WSnS4 (Cmmm, No. 65) by MACE-MPA-0 (machine-learned potential) (remark: doubtful: it relaxed to a cell whose proportions differ from the given one's by over 8%; without LO-TO splitting) → highest zone-center phonon 349 cm-1
NaAgO (I4/mmm, No. 139), -1% uniaxial strain along [001] by PBE (remark: without LO-TO splitting) → highest zone-center phonon 481 cm-1
WO3 (Pm-3m), +1.5% biaxial strain in the (110) plane, other dimensions held by SevenNet-0 (machine-learned potential) (remark: without LO-TO splitting) → highest zone-center phonon 560 cm-1
ordered Na0.25Li0.75H2N (C2, No. 5), at 1.5 GPa by PET-MAD-S 1.6+D3(BJ) (machine-learned potential) (remark: without LO-TO splitting) → highest zone-center phonon 3505 cm-1
AuTlTe2 (I-4m2, No. 119), -2.25% biaxial strain in the (001) plane by r2SCAN (remark: without LO-TO splitting) → highest zone-center phonon 130 cm-1
GaSe, sheet, +1% uniaxial strain along a shortest lattice vector by PET-MAD-S 1.6 (machine-learned potential) (remark: without LO-TO splitting) → highest zone-center phonon 299 cm-1
GeSn2N4 (I-42d) by r2SCAN+rVV10 (remark: without LO-TO splitting) → highest zone-center phonon 793 cm-1
RbBe2BO3F2 (R32, No. 155), on the lattice of KBe2BO3F2 by PBE (remark: without LO-TO splitting) → highest zone-center phonon 1278 cm-1